trimethylaluminum on Si(100)(2×1) with each dimer atom capped by one Cl, adsorbed as the whole molecule, 0.85 per square nanometre
functional: r²SCAN+rVV10
remark: at best metastable, as a reacted form is lower in r2SCAN+rVV10
E_def(surface): 0.01 eV
energy cost of distorting the adsorbate from its free geometry to its adsorbed geometry: 0.01 eV
adsorbate-surface interaction energy E_int at the adsorbed geometry: -0.40 eV
adsorption energy contribution from nonlocal vdW correlation: -0.24 eV

EtOH adsorbed on bare monoclinic ZrO2(-111), adsorbed as the whole molecule, 0.75 per square nanometre
functional: r²SCAN+rVV10
E_def(surface): 0.41 eV
energy cost of distorting the adsorbate from its free geometry to its adsorbed geometry: 0.17 eV
adsorbate-surface interaction energy E_int at the adsorbed geometry: -2.08 eV
adsorption energy contribution from nonlocal vdW correlation: -0.29 eV

BF3 on amorphous SiO2 with 4.1 Si-CH3 groups/nm², adsorbed as the whole molecule, 0.69 per square nanometre
functional: r²SCAN+rVV10
remark: one small patch, and a learned potential made the glass; at best metastable, as a reacted form is lower in r2SCAN+rVV10
E_def(surface): 0.04 eV
energy cost of distorting the adsorbate from its free geometry to its adsorbed geometry: 0.08 eV
adsorbate-surface interaction energy E_int at the adsorbed geometry: -0.57 eV
adsorption energy contribution from nonlocal vdW correlation: -0.23 eV
adsorption ΔZPE: 0.02 eV
maximum adsorbate vibrational wavenumber (harmonic approximation): 1421 cm^-1

EtSH adsorbed on bare TiN(111), ending in Ti, adsorbed as the whole molecule, 1.08 per square nanometre
functional: r²SCAN+rVV10
remark: the slab's magnetism is unchecked; the slab's magnetism is probably much exaggerated; at best metastable, as a reacted form is lower in r2SCAN+rVV10
E_def(surface): 0.01 eV
energy cost of distorting the adsorbate from its free geometry to its adsorbed geometry: 0.05 eV
adsorbate-surface interaction energy E_int at the adsorbed geometry: -2.04 eV
adsorption energy contribution from nonlocal vdW correlation: -0.33 eV

H2S(ads) on bare cubic-phase TaN(100), distorted, adsorbed as the whole molecule, 0.65 per square nanometre
functional: r²SCAN+rVV10
remark: the thin slab distorts; the surface is metastable, as it has a lower form; at best metastable, as a reacted form is lower in r2SCAN+rVV10
E_def(surface): 0.10 eV
energy cost of distorting the adsorbate from its free geometry to its adsorbed geometry: 0.00 eV
adsorbate-surface interaction energy E_int at the adsorbed geometry: -0.95 eV
adsorption energy contribution from nonlocal vdW correlation: -0.23 eV
adsorption ΔZPE: 0.07 eV
maximum adsorbate vibrational wavenumber (harmonic approximation): 2574 cm^-1

CF4 adsorbed on bare Cu(111), coverage 1.14 per nm², intact
functional: r²SCAN+rVV10
E_def(surface): 0.00 eV
energy cost of distorting the adsorbate from its free geometry to its adsorbed geometry: 0.00 eV
adsorbate-surface interaction energy E_int at the adsorbed geometry: -0.21 eV
adsorption energy contribution from nonlocal vdW correlation: -0.17 eV
adsorption ΔZPE: 0.01 eV
maximum adsorbate vibrational wavenumber (harmonic approximation): 1244 cm^-1

C2H4 adsorbed on Ru(0001), with a full layer of H in fcc hollows, coverage 0.99 per nm², intact
functional: r²SCAN+rVV10
E_def(surface): 0.00 eV
energy cost of distorting the adsorbate from its free geometry to its adsorbed geometry: 0.00 eV
adsorbate-surface interaction energy E_int at the adsorbed geometry: -0.23 eV
adsorption energy contribution from nonlocal vdW correlation: -0.18 eV
adsorption ΔZPE: 0.02 eV
maximum adsorbate vibrational wavenumber (harmonic approximation): 3216 cm^-1

adsorbed TiCl4 on a bare monoclinic HfO2 (-111) surface, adsorbed as the whole molecule, 0.76 per square nanometre
functional: r²SCAN+rVV10
E_def(surface): 1.97 eV
energy cost of distorting the adsorbate from its free geometry to its adsorbed geometry: 2.50 eV
adsorbate-surface interaction energy E_int at the adsorbed geometry: -7.57 eV
adsorption energy contribution from nonlocal vdW correlation: -0.62 eV
adsorption ΔZPE: 0.03 eV
maximum adsorbate vibrational wavenumber (harmonic approximation): 807 cm^-1

SiH(NMe2)3 adsorbed on bare α-Al2O3(0001), adsorbed as the whole molecule, 0.73 per square nanometre
functional: r²SCAN+rVV10
E_def(surface): 1.00 eV
energy cost of distorting the adsorbate from its free geometry to its adsorbed geometry: 1.28 eV
adsorbate-surface interaction energy E_int at the adsorbed geometry: -4.75 eV
adsorption energy contribution from nonlocal vdW correlation: -0.76 eV

benzene adsorbed on hydroxylated anatase TiO2(001), with 4.7 terminal OH per nm², coverage 0.78 per nm², intact
functional: r²SCAN+rVV10
remark: the real surface's reconstruction is left out
E_def(surface): 0.03 eV
energy cost of distorting the adsorbate from its free geometry to its adsorbed geometry: 0.00 eV
adsorbate-surface interaction energy E_int at the adsorbed geometry: -0.59 eV
adsorption energy contribution from nonlocal vdW correlation: -0.30 eV

RuCp2 adsorbed on hydroxylated bixbyite Y2O3(111), with 3.1 bridging OH per nm², adsorbed as the whole molecule, 0.52 per square nanometre
functional: r²SCAN+rVV10
E_def(surface): 0.05 eV
energy cost of distorting the adsorbate from its free geometry to its adsorbed geometry: 0.02 eV
adsorbate-surface interaction energy E_int at the adsorbed geometry: -1.01 eV
adsorption energy contribution from nonlocal vdW correlation: -0.54 eV

trisilylamine adsorbed on hydroxylated rutile SnO2(110), with 4.7 terminal OH and 4.7 bridging OH per nm², adsorbed as the whole molecule, 0.78 per square nanometre
functional: r²SCAN+rVV10
remark: at best metastable, as a reacted form is lower in r2SCAN+rVV10
E_def(surface): 0.02 eV
energy cost of distorting the adsorbate from its free geometry to its adsorbed geometry: 0.04 eV
adsorbate-surface interaction energy E_int at the adsorbed geometry: -0.60 eV
adsorption energy contribution from nonlocal vdW correlation: -0.35 eV

N2H4 adsorbed on bare Rh(111), coverage 1.01 per nm², intact
functional: r²SCAN+rVV10
E_def(surface): 0.10 eV
energy cost of distorting the adsorbate from its free geometry to its adsorbed geometry: 0.38 eV
adsorbate-surface interaction energy E_int at the adsorbed geometry: -2.24 eV
adsorption energy contribution from nonlocal vdW correlation: -0.33 eV
adsorption ΔZPE: 0.08 eV
maximum adsorbate vibrational wavenumber (harmonic approximation): 3494 cm^-1

W(NtBu)2(NMe2)2 adsorbed on Si0.5Ge0.5(100)-(2×1), with one Cl on each dimer atom, adsorbed as the whole molecule, 0.41 per square nanometre
functional: r²SCAN+rVV10
remark: the gap nearly closes, so it's sensitive to the cell and method; one random arrangement of the alloy
E_def(surface): 0.01 eV
energy cost of distorting the adsorbate from its free geometry to its adsorbed geometry: 0.04 eV
adsorbate-surface interaction energy E_int at the adsorbed geometry: -0.66 eV
adsorption energy contribution from nonlocal vdW correlation: -0.49 eV

hexafluorobutadiene adsorbed on bare Ti(0001), adsorbed as the whole molecule, 0.84 per square nanometre
functional: r²SCAN+rVV10
remark: the slab's magnetism is unchecked; the slab's magnetism is probably much exaggerated; at best metastable, as a reacted form is lower in r2SCAN+rVV10
E_def(surface): 0.03 eV
energy cost of distorting the adsorbate from its free geometry to its adsorbed geometry: 0.03 eV
adsorbate-surface interaction energy E_int at the adsorbed geometry: -0.56 eV
adsorption energy contribution from nonlocal vdW correlation: -0.35 eV

SiH4 adsorbed on amorphous InGaZnO4 with 6.9 OH per nm², coverage 0.86 per nm², intact
functional: r²SCAN+rVV10
remark: one small patch, and a learned potential made the glass; the surface is metastable, as it has a lower form
E_def(surface): 0.01 eV
energy cost of distorting the adsorbate from its free geometry to its adsorbed geometry: 0.01 eV
adsorbate-surface interaction energy E_int at the adsorbed geometry: -0.39 eV
adsorption energy contribution from nonlocal vdW correlation: -0.18 eV
adsorption ΔZPE: 0.04 eV
maximum adsorbate vibrational wavenumber (harmonic approximation): 2291 cm^-1

H2O adsorbate on a bare β-Si3N4(10-10) slab, adsorbed as the whole molecule, 0.76 per square nanometre
functional: r²SCAN+rVV10
E_def(surface): 0.30 eV
energy cost of distorting the adsorbate from its free geometry to its adsorbed geometry: 0.04 eV
adsorbate-surface interaction energy E_int at the adsorbed geometry: -1.84 eV
adsorption energy contribution from nonlocal vdW correlation: -0.10 eV
adsorption ΔZPE: 0.11 eV
maximum adsorbate vibrational wavenumber (harmonic approximation): 3770 cm^-1

HfCl4 on 1 ML H-capped 4H-SiC(0001) (one H atop each top Si), adsorbed as the whole molecule, 1.02 per square nanometre
functional: r²SCAN+rVV10
E_def(surface): 0.00 eV
energy cost of distorting the adsorbate from its free geometry to its adsorbed geometry: 0.00 eV
adsorbate-surface interaction energy E_int at the adsorbed geometry: -0.32 eV
adsorption energy contribution from nonlocal vdW correlation: -0.27 eV
adsorption ΔZPE: 0.01 eV
maximum adsorbate vibrational wavenumber (harmonic approximation): 399 cm^-1

B2H6 on hydroxylated wurtzite ZnO (10-10) with 3.0 on-top OH, 3.0 bridging OH and 3.0 co-adsorbed H2O molecules per nm², adsorbed as the whole molecule, 0.75 per square nanometre
functional: r²SCAN+rVV10
remark: at best metastable, as a reacted form is lower in r2SCAN+rVV10
E_def(surface): 0.01 eV
energy cost of distorting the adsorbate from its free geometry to its adsorbed geometry: 0.00 eV
adsorbate-surface interaction energy E_int at the adsorbed geometry: -0.36 eV
adsorption energy contribution from nonlocal vdW correlation: -0.20 eV

BuPO3H2 adsorbed on amorphous Si2N2O with 1.7 NH2, 3.4 OH and 3.4 NH per nm², coverage 0.85 per nm², intact
functional: r²SCAN+rVV10
remark: one small patch, and a learned potential made the glass; the surface is metastable, as it has a lower form
E_def(surface): 0.31 eV
energy cost of distorting the adsorbate from its free geometry to its adsorbed geometry: 0.17 eV
adsorbate-surface interaction energy E_int at the adsorbed geometry: -2.09 eV
adsorption energy contribution from nonlocal vdW correlation: -0.30 eV

atomic O adsorbed on fluorinated β-Ga2O3(010), with 2.9 terminal F and 8.7 bridging F per nm², adsorbate surface density 0.73 × 10¹⁸ m⁻²
functional: r²SCAN+rVV10
remark: the surface is metastable, as it has a lower form; a bond of the surface opens
E_def(surface): 2.47 eV
adsorbate-surface interaction energy E_int at the adsorbed geometry: -4.00 eV
adsorption energy contribution from nonlocal vdW correlation: -0.08 eV
adsorption ΔZPE: 0.09 eV
maximum adsorbate vibrational wavenumber (harmonic approximation): 922 cm^-1

tricarbonyl(2,3-dimethylbutadiene)ruthenium adsorbed on bare α-MoO3(010), coverage 0.77 per nm², intact
functional: r²SCAN+rVV10
remark: the gap nearly closes, so it's sensitive to the cell and method
E_def(surface): 0.05 eV
energy cost of distorting the adsorbate from its free geometry to its adsorbed geometry: 0.02 eV
adsorbate-surface interaction energy E_int at the adsorbed geometry: -0.70 eV
adsorption energy contribution from nonlocal vdW correlation: -0.49 eV

AlMe2Cl adsorbed on bare tetragonal SrTiO3(001), TiO2-ended, adsorbed as the whole molecule, 0.83 per square nanometre
functional: r²SCAN+rVV10
remark: partly dissociated, with a bond stretched by over 18%; the real surface's reconstruction is left out; at best metastable, as a reacted form is lower in r2SCAN+rVV10
E_def(surface): 2.36 eV
energy cost of distorting the adsorbate from its free geometry to its adsorbed geometry: 3.40 eV
adsorbate-surface interaction energy E_int at the adsorbed geometry: -8.61 eV
adsorption energy contribution from nonlocal vdW correlation: -0.50 eV

AlMe3 adsorbed on bare WC(0001), ending in W, adsorbed as the whole molecule, 1.14 per square nanometre
functional: r²SCAN+rVV10
remark: at best metastable, as a reacted form is lower in r2SCAN+rVV10
E_def(surface): 0.21 eV
energy cost of distorting the adsorbate from its free geometry to its adsorbed geometry: 0.60 eV
adsorbate-surface interaction energy E_int at the adsorbed geometry: -3.17 eV
adsorption energy contribution from nonlocal vdW correlation: -0.60 eV

1,3-dimethylimidazol-2-ylidene adsorbed on W(110), with half a layer of O in threefold hollows (2×1), coverage 0.88 per nm², intact
functional: r²SCAN+rVV10
E_def(surface): 0.54 eV
energy cost of distorting the adsorbate from its free geometry to its adsorbed geometry: 0.29 eV
adsorbate-surface interaction energy E_int at the adsorbed geometry: -2.76 eV
adsorption energy contribution from nonlocal vdW correlation: -0.62 eV

SiF4 adsorbed on bare InP(110), coverage 0.68 per nm², intact
functional: r²SCAN+rVV10
E_def(surface): 0.01 eV
energy cost of distorting the adsorbate from its free geometry to its adsorbed geometry: 0.02 eV
adsorbate-surface interaction energy E_int at the adsorbed geometry: -0.50 eV
adsorption energy contribution from nonlocal vdW correlation: -0.20 eV
adsorption ΔZPE: 0.01 eV
maximum adsorbate vibrational wavenumber (harmonic approximation): 1031 cm^-1

GaMe3 adsorbed on bare C54-TiSi2(001), coverage 0.64 per nm², intact
functional: r²SCAN+rVV10
remark: the thin slab distorts; the surface is metastable, as it has a lower form; at best metastable, as a reacted form is lower in r2SCAN+rVV10
E_def(surface): 0.28 eV
energy cost of distorting the adsorbate from its free geometry to its adsorbed geometry: 0.88 eV
adsorbate-surface interaction energy E_int at the adsorbed geometry: -2.71 eV
adsorption energy contribution from nonlocal vdW correlation: -0.45 eV

HBr on bare hex-La2O3(0001), adsorbed as the whole molecule, 0.83 per square nanometre
functional: r²SCAN+rVV10
remark: at best metastable, as a reacted form is lower in r2SCAN+rVV10
E_def(surface): 0.01 eV
energy cost of distorting the adsorbate from its free geometry to its adsorbed geometry: 0.00 eV
adsorbate-surface interaction energy E_int at the adsorbed geometry: -0.33 eV
adsorption energy contribution from nonlocal vdW correlation: -0.13 eV
adsorption ΔZPE: 0.04 eV
maximum adsorbate vibrational wavenumber (harmonic approximation): 2542 cm^-1

hexafluoroacetylacetone (enol) adsorbed on bare RuAl(110), adsorbed as the whole molecule, 1.00 per square nanometre
functional: r²SCAN+rVV10
E_def(surface): 0.25 eV
energy cost of distorting the adsorbate from its free geometry to its adsorbed geometry: 3.21 eV
adsorbate-surface interaction energy E_int at the adsorbed geometry: -5.97 eV
adsorption energy contribution from nonlocal vdW correlation: -0.74 eV

acetone adsorbed on bare NiAl(110), coverage 1.08 per nm², intact
functional: r²SCAN+rVV10
E_def(surface): 0.47 eV
energy cost of distorting the adsorbate from its free geometry to its adsorbed geometry: 2.96 eV
adsorbate-surface interaction energy E_int at the adsorbed geometry: -4.34 eV
adsorption energy contribution from nonlocal vdW correlation: -0.37 eV

AlEt3 adsorbed on bare Ni(111), adsorbed as the whole molecule, 1.20 per square nanometre
functional: r²SCAN+rVV10
remark: at best metastable, as a reacted form is lower in r2SCAN+rVV10
E_def(surface): 0.28 eV
energy cost of distorting the adsorbate from its free geometry to its adsorbed geometry: 2.66 eV
adsorbate-surface interaction energy E_int at the adsorbed geometry: -5.11 eV
adsorption energy contribution from nonlocal vdW correlation: -0.84 eV

HCl on an initially clean (110) surface of InAs, adsorbed as the whole molecule, 0.64 per square nanometre
functional: r²SCAN+rVV10
E_def(surface): 0.10 eV
energy cost of distorting the adsorbate from its free geometry to its adsorbed geometry: 0.17 eV
adsorbate-surface interaction energy E_int at the adsorbed geometry: -0.84 eV
adsorption energy contribution from nonlocal vdW correlation: -0.13 eV
adsorption ΔZPE: 0.01 eV
maximum adsorbate vibrational wavenumber (harmonic approximation): 1572 cm^-1